First-principles data

- interstitial H in the near-interface region of the Si3N4/GaN(1-100) system, 0.0 Å into the GaN from interface 2, bonded to 1 N at charge +1, bonded to 1 Si at charge -1: r2SCAN meta-GGA (remark: one site in one model; a metastable level in HSE06; the defect moves or rebonds away from this site; the H stays a proton, with its electrons on the stack's own atoms; its depth differs with its charge; the same calculation in HSE06 missed its lab check) transition level above valence band of GaN (0/-1) 2.21 eV